First-principles data

DFT-r2SCAN predicts that monoclinic Pt5Co in C2/m, #12 has a μ_Co of 2.32 μ_B.
DFT-r2SCAN predicts that hexagonal Mg6Sr2Si3 in P-62m, #189 has an electron population outside the atomic regions per formula unit of 1.38.
DFT-r2SCAN gives monoclinic SrGeV2O8 in C2/c, #15 a Sr-site V_zz of -5.80 ×10²¹ V/m², a η_Q(Sr) of 0.30, a Sr quadrupolar coupling constant C_Q (absolute value) of 42.8 MHz, a highest ν_NQR(Sr) of 7.08 MHz, a Ge-site V_zz of 2.50 ×10²¹ V/m² and a η_Q(Ge) of 0.28.
DFT-r2SCAN gives tetragonal ScYAs in P4/nmm, #129 a μ_Y of -0.06 μ_B and a μ_Sc of 0.25 μ_B.
DFT-r2SCAN gives tetragonal Pd9CrTi2 in P4/mmm, #123 a volume of 14.8 A^3/atom.
r2SCAN+rVV10 predicts that triclinic Co(C4H6N8)(N3)2 in P-1, #2 has a modulus of rigidity of 14.4 GPa, an elastic modulus (E) of 36.9 GPa, a negative ratio of transverse to axial strain of 0.28, a crystal density of 2.07 g/cc, a bulk modulus B of 23.7 GPa and a universal anisotropy of 7.4.
DFT-r2SCAN predicts that natrolite (Na2Al2Si3O10·2H2O) has a calculated energy gap of 5.27 eV.
DFT-r2SCAN gives orthorhombic In8Sr3 in Immm, #71 a spectral reflectance R(λ) at 450 nm of 55 %, a spectral reflectance R(λ) at 550 nm of 55 %, a spectral reflectance R(λ) at 633 nm of 57 % and a spectral reflectance R(λ) at 650 nm of 58 %.